DFT results

r2SCAN+rVV10 predicts that C9H9NO2 (space group P-1) has a hole effective mass at 13 degrees from the crystallographic a direction of 2.7 m₀, an effective hole mass at 15 degrees from the direction perpendicular to the a–c plane of 8.9 m₀ and a mh* (15° from c*) of 29 m₀.

DFT (r2SCAN) gives CaInF6 (space group Fm-3m) a ρ of 2.78 g/cc.